First-principles data

TlLaSn$_{3}$Se$_{5}$ (R3m, no. 160), gap: HSE06, wavelength: 450, period: 123, width: 37, height: 185
functional: r²SCAN with the gap of HSE06, with independent particles
film's refractive index n at 450 nm: 4.28
film's extinction coefficient k at 450 nm: 2.06